* a-SiO2 slab with 4.1 surface OH per nm², dichlorobis(cyclopentadienyl)hafnium adsorbed, 1.45 nm² cell, gas at 10 Pa: transition-state theory on r2SCAN+rVV10 (remark: not checked against measurements; one patch of a glass that a learned potential made; the reference surface relaxed to a lower form; the slab has a lower form) lg θeq for molecular adsorption at 250 °C, with no reactions considered -2.7